DFT results

GGA-PBEsol run on BaAuZn2Si (space group I4mm), (100)-oriented surface, film thickness 6.6 Å finished: surface formation energy = 0.90 J/m²
GGA-PBEsol run on CaZrFe4Si4 (space group P4/mmm) (remark: doubtful: the run may have ended in a false, metastable or unconverged electronic or spin state) finished: spin polarization near E_F = -5.92 %, largest local magnetic moment (spin contribution) = 0.093 μ_B
HSE12s run on Ba2AuN2 (space group P-1), V_N⁰, periodic cell with 30 atoms finished: DOS near E_F (about ±0.4 eV) = 0.340 states/eV per atom
HSE run on BeZnSe2 (space group Pmn2_1), (010)-oriented surface, film thickness 7.6 Å finished: IP = 6.22 eV
GGA-PBEsol run on Zr4Nb2C3N3 (space group C2/m), neutral Nb vacancy, 36-atom cell finished: DOS near E_F (about ±0.4 eV) = 0.227 states/eV per atom
LDA run on Sc6As5Se (space group C2/m) (remark: doubtful: it includes the strain energy of another functional's geometry) finished: formation enthalpy = -1.57 eV/atom
r2SCAN+rVV10 run on Ca2BiSbO6 (space group R3), Sn_Bi, 1 in every 4 substituted finished: total spin moment per cell = 1 μ_B, largest local magnetic moment (spin contribution) = 0.190 μ_B
r²SCAN run on HfTiMo2N2 (space group Pm) finished: a = 4.790 Å, unit-cell parameter b = 3.000 Å, lattice constant c = 5.313 Å
WC run on Y2C, (10-11) film, about 9 Å thick finished: DOS near E_F (about ±0.2 eV) = 1.034 states/eV per atom
r²SCAN run on NbMo, (110) film, around 9 angstroms thick, outermost niobium swapped out for tungsten finished: WF = 4.58 eV
GGA-PBEsol run on LuRhSn (space group P31m), Lu_Rh⁰ (next to 6 Lu and 3 Sn), periodic cell with 27 atoms finished: DOS near E_F (about ±0.4 eV) = 0.494 states/eV per atom
sX-LDA run on InZnBr3 (space group P1) finished: calculated widest gap in the density of states around E_F = 3.059 eV, calculated ε(lowest unoccupied) − ε(highest occupied) = 3.059 eV
r²SCAN run on VCo2Si3 (space group R3m), (11-20)-oriented surface, film thickness 7.5 Å finished: average nearest-neighbor distance = 2.248 Å, slab thickness d between the centres of the outermost atoms = 5.640 Å, shortest interatomic contact = 2.214 Å
rSCAN run on In2MnMoO6 (space group R3) finished: total magnetic moment per atom = 0.70 μB/atom
vdW-DF-C09 run on VIr5 (space group Cmmm) finished: calculated bandgap = 0.00 eV
LDA run on ScCuSSe (space group C2/m), (110)-oriented surface, film thickness 10.7 Å finished: CBM depth below vacuum = 4.34 eV
BEEF-vdW run on Zr2B (space group R-3m), C_B, 1 in every 8 substituted finished: energy of substitution = 1.46 eV
HISS run on P4N6O (space group Pnnm), (010)-oriented surface, film thickness 6.9 Å finished: IP = 8.01 eV
PET-MAD-S 1.6 (machine-learned potential) run on TaNb2Mo5 (space group I4/mmm), Mo_Nb⁰, supercell size: 32 atoms, reference: pure elements finished: E_form = 0.17 eV
r²SCAN run on Sc2NiAl, (110) film, about 9 Å thick finished: DOS near E_F (about ±0.2 eV) = 0.770 states/eV per atom
r2SCAN+D3(BJ) run on ScAgP2Se6 (space group P-31c), sheet, 2 layers finished: IP = 5.91 eV
SevenNet-0 (machine-learned potential) run on HoNi2B2C (holmium nickel borocarbide) (space group I4/mmm), (100)-oriented surface, film thickness 5.2 Å finished: surface formation energy = 1.68 J/m²
GGA-PBEsol run on CaAu2SiSe4 (space group I222) finished: a = 6.466 Å, unit-cell parameter b = 7.094 Å, lattice constant c = 8.645 Å, mass per unit volume = 6.516 g/cc, average nearest-neighbor distance = 2.415 Å, Au–neighbour distance averaged over the 2 closest atoms = 2.435 Å
optB86b-vdW run on Hf2N (dihafnium nitride) (space group P-3m1), (11-20)-oriented surface, film thickness 14.4 Å finished: calculated bandgap = 0.00 eV
HISS run on Pd4Bi3 (space group I4/mmm), V_Pd⁰ (14-fold site), periodic cell with 35 atoms finished: DOS near E_F (about ±0.4 eV) = 0.291 states/eV per atom
MACE-MPA-0 (machine-learned potential) run on Sr3CaZn2 (space group P4mm) finished: c44 = 13.75 GPa, isotropic Poisson ratio (VRH) = 0.234, longitudinal wave velocity of the polycrystalline aggregate = 3.458 km/s, speed of sound (shear waves, polycrystal) = 2.039 km/s, Debye temperature from elastic wave velocities = 204.0 K
r²SCAN run on BeHg3Se2Te2 (space group Pmm2), Sb_Se (next to 4 Hg), 1 in every 8 substituted finished: energy of substitution = 1.11 eV
rVV10 run on Hg3In2GaTe3I3 (space group P31m) finished: m_h* (harmonic average over directions) = 0.274 m₀, G_H = 10.65 GPa, Hill-averaged Young's modulus = 27.68 GPa, ω_max(Γ) of the simulation cell = 212.4 1/cm, E_mix (ref. HgGaTeI and HgInTeI, both P3m1) = 0.605 meV per atom, isotropic Poisson ratio (VRH) = 0.300
optB86b-vdW run on 2H-gold, Cu_Au, 1 in every 36 substituted (remark: doubtful: it includes the strain energy of another functional's geometry) finished: energy of substitution = -0.02 eV
HSE run on YOBr (yttrium oxybromide) (space group P4/nmm) finished: median energy of optical excitations = 9.432 eV
GGA-PBEsol run on Cs5AgBr4 (space group I4/mmm) finished: mean atomic volume = 47.4 A^3/atom
r²SCAN run on Fr2VBr6 (space group Fm-3m), Ga_V, 1 in every 4 substituted (remark: doubtful: the cells may be in different spin or electronic states, so their differences needn't come from the stated change) finished: DOS near E_F (about ±0.4 eV) = 0.593 states/eV per atom, spin polarization near E_F = 27.75 %